| Compound | Space group | Functional | Remark | Mixing enthalpy with respect to P-6m2 Co6HfGe4 and P-6m2 Pd6HfGe4 [meV atom⁻¹] |
|---|---|---|---|---|
| Co3Pd3HfGe4 | Pm | AM05 | doubtful: it includes the strain energy of another functional's geometry | 43.48 |